DFT results

1. I⁻ formation from gas-phase SiH3I⁻ by neutral loss of SiH3: ωB97M-V//ωB97X-D3(BJ) (remark: not checked against measurements) dissociation energy at 0 K 0.52 eV
2. HfF4(100), reaction HfH* + 3 F* → Hf vacancy + HfHF3(g) at a top Hf atom (originally bonded to 6 F), 1.52 nm² slab cell: HSE06-D3(BJ)//r²SCAN+rVV10 (remark: not checked against measurements) ΔE_des of the etch product 3.10 eV